Simulation summary

GaSrSbO5(10-2) (space group C2/c, monoclinic) by r²SCAN -> E_surf 1.29 J/m^2
Co2Ca3O7 (space group Cmc21, orthorhombic) by r²SCAN -> average volume per atom 10.8 Å³/atom
Ag2CaSe2 (space group P-3m1, trigonal) by rev-vdW-DF2 -> E_form -0.85 eV/atom
CsAuI2Br (space group I4/mmm) by r2SCAN+rVV10 -> average volume per atom 38.1 Å³/atom
Sn8Cd7AgSb8As8 (space group P1, triclinic) by r2SCAN+rVV10 -> net spin moment 0.00 μB per atom
Sn2SrAs2 (space group R-3m, rhombohedral) by r2SCAN+rVV10 -> bulk modulus 48 GPa
Tl2ThTe3 (space group C2/m) by r²SCAN -> E_form -0.97 eV/atom
Zr3AsTe3 (space group Cm, monoclinic) by r2SCAN+rVV10 -> computed Eg 0.00 eV
Ca2SrP2 (space group P-3m1, trigonal) by r2SCAN+rVV10 -> crystal density 2.70 g/cm³, E_hull (compound itself excluded from the hull) -40 meV/atom, atomization energy per atom 4.05 eV/atom
Ca2Pt2Sb (space group Immm), (001) surface by RPBE -> RPBE-calculated hydrogen adsorption energy ΔE_H* -0.13 eV, E_ads of CO (RPBE) -0.74 eV, E_ads(H) − E_ads(CO) (RPBE) 0.61 eV
CuPdHf (space group P4/nmm, tetragonal) by r²SCAN -> crystal density 12.07 g/cm³, E_hull (compound itself excluded from the hull) 22 meV/atom, atomization energy per atom 5.31 eV/atom, N(EF) 0.32 per eV per atom
ordered Sr0.25Ca0.75O (space group Pm-3m, cubic) by r²SCAN -> crystal density 3.84 g/cm³, E_hull (compound itself excluded from the hull) 45 meV/atom, atomization energy per atom 5.54 eV/atom